First-principles data

Task: estimate the r2SCAN result for an ordered alloy with carbon at a site fraction x = 1/8 on the aluminum sublattice of AlN (P6_3mc, No. 186) (wurtzite structure, neutral Al7CN8 cell of symmetry P3m1, in tension along [0001], other stresses relaxed) (remark: run without spin, though a magnetic state lies lower at the highest stress).
Answer: C-N bond length (most elongated bond of this type) under a tensile strain of 0% 1.527 Å, C-N bond length (most elongated bond of this type) under a tensile strain of 1% 1.540 Å, C-N bond length (most elongated bond of this type) under a tensile strain of 2.5% 1.561 Å, C-N bond length (most elongated bond of this type) under a tensile strain of 5% 1.604 Å, C-N bond length (most elongated bond of this type) under a tensile strain of 6.2% 1.642 Å and C-N bond length (most elongated bond of this type) under a tensile strain of 7.5% 1.681 Å